- monoclinic HfO2 (space group #14), Sc_Hf-H_i pair, charge 0, C1 symmetry, local vibrational mode: the highest of 3, mainly a stretch of O-H: HSE06 at r2SCAN's lattice (remark: rough, as the stretch pulls hard on its neighbours) harmonic wavenumber 3425 cm^-1
- Fe–W pair (neutral atoms, isolated), lowest electronic state found: scalar-relativistic r2SCAN energy spacing of the two most stable electronic configurations identified at an interatomic distance of 0.8 Å 0.66 eV, energy spacing of the two most stable electronic configurations identified at an interatomic distance of 0.9 Å 0.57 eV, energy spacing of the two most stable electronic configurations identified at an interatomic distance of 1 Å 0.30 eV, energy spacing of the two most stable electronic configurations identified at an interatomic distance of 1.1 Å 0.01 eV, energy spacing of the two most stable electronic configurations identified at an interatomic distance of 1.2 Å 0.07 eV, energy spacing of the two most stable electronic configurations identified at an interatomic distance of 1.3 Å 0.12 eV
- amorphous TiO2 with 4.1 OH per nm², reaction BuPO3H2 → O2P(OH)Bu* + H* (by O-H scission; BuPO3H2 = butylphosphonic acid), 1.46 nm² cell, gas at 10 Pa: transition-state theory on HSE06-D3(BJ)//r2SCAN+rVV10 (remark: r2SCAN+rVV10 missed its lab check on sticking probabilities; one patch of a glass that a learned potential made) lg(k/s⁻¹) for the reaction starting from the adsorbed state, 250 °C 9.8
- amorphous SiO2 with 4.1 OH per 100 Å² of surface, reaction O-H* + Mo(NMe2)4 → O-Mo(NMe2)3* + HNMe2 (Mo(NMe2)4 = tetrakis(dimethylamido)molybdenum) at a full inhibitor layer of (dimethylamino)trimethylsilane (bound by SiMe3(NMe2) + H* → SiC3H9* + C2H7N; 2.8 per nm²), 1.45 nm² cell: optB88-vdW//r2SCAN+rVV10 (remark: not checked against measurements; one patch of a glass that a learned potential made; the slab has a lower form) reaction energy before product desorption, relative to the separated reactants 0.95 eV, ΔE_r for non-interacting reactants going to non-interacting products 0.55 eV
- amorphous In-Zn oxide (In:Zn = 1:2), O atom (neighbours Zn at 2.01 Å (which has 4 O), Zn at 2.03 Å (5 O), In at 2.05 Å (4 O), In at 2.25 Å (4 O); 2.44 Å from the defect) at an O vacancy (charge 0; the missing O was bonded to 4 In; nearest metals In at 1.7 Å, In at 1.8 Å, In at 2.5 Å, Zn at 2.9 Å and In at 2.9 Å): LAK ΔSCF on r2SCAN geometries (remark: not checked against measurements; a learned potential made the glass; includes a lasting rearrangement of the glass) O 1s chemical shift in binding energy, referenced to the average of all O sites in the defect-free film 0.09 eV
- CCHCH2CH(O)CHC(a) → CCHCH(O)CH2CC(a) + H(a) on the W(110) facet: harmonic transition-state theory on r2SCAN+rVV10//rev-vdW-DF2 (remark: the same calculation in rev-vdW-DF2 missed its lab check on barriers) log10 k_f(200 °C) in s⁻¹ 9.1, log10 k_f(300 °C) in s⁻¹ 9.8, log10 k_f(400 °C) in s⁻¹ 10.3, lg(k_rev/s⁻¹) at 300 °C, site-normalised, unit coverages -1.2
- splitting of chemisorbed SiBrN(CH3)2 into adsorbed SiN(CH3)2 and a bromine adatom on Si-terminated WSi2(112) with the tetragonal structure: harmonic transition-state theory on optB88-vdW//rev-vdW-DF2 (remark: the same calculation in rev-vdW-DF2 missed its lab check on barriers) log10 k_f(200 °C) in s⁻¹ 9.6, log10 k_f(300 °C) in s⁻¹ 10.1, log10 k_f(400 °C) in s⁻¹ 10.5, lg(k_rev/s⁻¹) at 300 °C, site-normalised, unit coverages 8.0
- gas-phase electron-impact dissociative ionization ZnCl2(CO) + e⁻ → Cl⁺ + ZnCl(CO) + 2e⁻: r2SCAN-D4//ωB97X-D3(BJ) (remark: not checked against measurements; a ligand is only loosely held, with no true bond) thermochemical threshold E_th(0 K) 17.49 eV
- ZrN (space group #225), vacancy-mediated cobalt diffusion, on Zr's site, paired with a vacancy of Zr: RPBE on r2SCAN geometries (remark: not checked against measurements) E_b(solute–vacancy), with E_b > 0 for attraction 0.10 eV
- gaseous SnH3(NHMe), name: trihydrido(methylamido)tin: ωB97X-D3(BJ) maximum bond angle θ(H-Sn-N) 111 deg
- surface reaction Ti(NH3)I(ads) → Ti(NH2)(HI)(ads) on TiN(100) with N/Ti termination: optB88-vdW//rev-vdW-DF2 (remark: this method puts whole depositions too far uphill) reaction energy for separately adsorbed reactants and products 1.25 eV
- polar orthorhombic (Pca21) ZrO2 with Y on 6.25% of the cation sites and compensating vacancies on 1.56% of the O sites, (001) film at -1% biaxial strain, one quasi-random Zr30Y2O63 cell, lowest unconstrained path found for polarization reversal in 32 formula units: HSE06 on r2SCAN+rVV10 geometries theoretical bandgap energy (at the transition state) 5.2 eV
- InGaZnO4 (amorphous, low density, 5.53 g/cm³), O atom (bonded to 1 In, 1 Ga and 2 Zn at 1.84 to 2.23 Å), defect-free, quenched sample 4: r2SCAN (remark: such values missed their lab check; a learned potential made the glass) ¹⁷O quadrupole coupling constant (C_Q) -3.13 MHz, asymmetry parameter of the nuclear quadrupole interaction 0.78
- gas-phase reaction GaMe2(tBu) → GaMe2 + tBu: a collision-limit estimate on CCSD(T)//PBE0-D3(BJ) (remark: not checked against measurements) upper bound on log10(k∞/s⁻¹) at 200 °C -11.6, upper bound on log10(k∞/s⁻¹) at 300 °C -6.3, upper bound on log10(k∞/s⁻¹) at 400 °C -2.5
- β-Si3N4(0001) with 6.0 NH2 and 6.0 NH per nm², reaction N-SiH2I* + N → N-SiHI* + NH (hydrogen abstraction by a radical; following N-H* + SiH2I2 → N-SiH2I* + HI; the grafted Si is bonded to one NH of the surface), 1.50 nm² cell: HSE06-D3(BJ)//r2SCAN+rVV10 E_LUMO of the reacted slab vs. vacuum (any gas-phase product removed) -2.89 eV
- one Ti atom on free-standing monolayer 1T-PtS2 with one S vacancy in the upper face, at the transition state for passing through: r2SCAN+rVV10 (remark: the spin state depends on the k-mesh; the top is a crossing of two electronic states) Hirshfeld spin population of Ti, N↑ − N↓ 1.22 μ_B, total spin moment of the cell 4 μ_B
- bixbyite In2O3 (space group #206), Pd_In defect, in its lowest form at each charge: HSE06 (remark: the supercell may bias an open shell's anisotropy; not checked against measurements) formation energy relative to the unstrained crystal at -1.5% hydrostatic volume strain, defect charge 0 -60 meV, formation energy relative to the unstrained crystal at +1.5% hydrostatic volume strain, defect charge 0 57 meV, change in defect formation energy at -2% biaxial strain in the (001) plane, most favorable orientation, charge state 0 -122 meV, change in defect formation energy at +2% biaxial strain in the (001) plane, most favorable orientation, charge state 0 6 meV, formation enthalpy change of the defect in charge state 0 with uniaxial loading along [110] to -1% strain, preferred orientation -46 meV, formation enthalpy change of the defect in charge state 0 with uniaxial loading along [110] to +1% strain, preferred orientation -11 meV
- single gas-phase pair of neutral Os atoms, lowest electronic state found: scalar-relativistic r2SCAN energy spacing of the two most stable electronic configurations identified at an interatomic distance of 1 Å 0.08 eV, energy spacing of the two most stable electronic configurations identified at an interatomic distance of 1.1 Å 0.28 eV, energy spacing of the two most stable electronic configurations identified at an interatomic distance of 1.2 Å 0.27 eV, energy spacing of the two most stable electronic configurations identified at an interatomic distance of 1.3 Å 0.15 eV, energy spacing of the two most stable electronic configurations identified at an interatomic distance of 1.4 Å 0.26 eV, energy spacing of the two most stable electronic configurations identified at an interatomic distance of 1.5 Å 0.32 eV
- gaseous AlH3(OMe2), name: (dimethyl ether)trihydridoaluminium: ωB97X-D3(BJ) centre-to-ligand Al–H distance 1.599 Å, d(Al–O) 1.981 Å, minimum bond angle θ(H–Al–H) 117 deg, largest H–Al–H bond angle 119 deg, smallest H–Al–O valence angle 98 deg, maximum bond angle θ(H-Al-O) 99 deg
- GaSb (space group #216), coherent twin interface on the (111) plane, a rotation twin, under 2% tensile biaxial strain in the plane, repeated every 35 Å: HSE06 on r2SCAN geometries (remark: not checked against measurements) theoretical bandgap of the fault-free crystal 0.399 eV
- a-InGaZnO (In:Ga:Zn = 2:2:1), O atom (bonded to 1 In, 2 Ga and 1 Zn; 3.88 Å from the defect) at interstitial H (charge -1; as H on metal; nearest metals In at 1.8 Å, In at 1.9 Å, Ga at 2.7 Å, Ga at 3.2 Å and In at 3.4 Å): r2SCAN (remark: such values missed their lab check; a learned potential made the glass; usually not the lowest form at this charge) ¹⁷O quadrupole coupling constant (C_Q) -3.28 MHz, asymmetry parameter of the nuclear quadrupole interaction 0.80
- interstitial H in amorphous In-Ga-Zn-O with an In:Ga:Zn atomic ratio of 1:4:1, 174-atom sample no. 5: HSE06 (relaxed in HSE06) + transition-state theory with r2SCAN prefactors (remark: a learned potential made the glass; the activation energy is too high, to judge by measurements) log10 of the defect diffusion coefficient in cm²/s for charge state +1 at 100 °C -21.7, log10 of the defect diffusion coefficient in cm²/s for charge state +1 at 200 °C -17.2, log10 of the defect diffusion coefficient in cm²/s for charge state +1 at 300 °C -14.3, log10 of the defect diffusion coefficient in cm²/s for charge state +1 at 400 °C -12.3
- SiF3I adsorbed on the Si-terminated CoSi2(111) surface: r2SCAN+rVV10//rev-vdW-DF2 (remark: the same calculation in rev-vdW-DF2 missed its lab check on binding energies) harmonic free energy of adsorption at 10 Pa and 200 °C 0.87 eV, harmonic free energy of adsorption at 10 Pa and 300 °C 1.11 eV, harmonic free energy of adsorption at 10 Pa and 400 °C 1.34 eV
- Cp2MoH2/O2/H2 thermal ALD process for Mo on Mo(110), doses: 10 Pa for 2 s then 100 Pa for 10 s then 100 Pa for 10 s, with 5 s purges: a mean-field microkinetic model on rev-vdW-DF2 (worse than guessing on published processes) (remark: this model missed its lab check; the model has no sink for the precursor's carbon, so any that stays limits growth; no sign that the precursor is stable; saturation is unsure, as dense layers rebuild the surface; rests on which adsorbates are assumed to crowd each other; the precursor may go on decomposing, so the real window may end far lower; the film may be impure) ALD process window, max. temperature (50–400 °C scanned) 400 °C